Computed values

LDA gives gadolinium-doped ZrO2 in the polar Pca2_1 phase, Gd on 6.25% of cation sites with compensating V_O on 1.56% of O sites ((111)-oriented film at 0% epitaxial strain, biaxial, one Zr30Gd2O63 special quasirandom structure, uniform switching through the Pbcm phase, oxygen ions passing through the cation planes) (remark: not checked against measurements) a ferroelectric switching barrier of 149.6 meV per formula unit, an energy difference between the reversed and initial states at fixed dopant positions of 15.3 meV per formula unit and a c-axis spontaneous polarization, half the polarization change on switching of 68.2 μC/cm².

HSE06 on r2SCAN+rVV10 geometries predicts that gallium-doped Hf0.5Zr0.5O2 in the polar Pca2_1 phase, Ga on 6.25% of cation sites with compensating V_O on 1.56% of O sites ((001) epitaxial film, biaxial strain of -2%, alloy modelled by one Hf15Zr15Ga2O63 SQS, spatially uniform switching via a tetragonal structure) (remark: not checked against measurements) has a ferroelectric switching barrier of 51.7 meV per formula unit.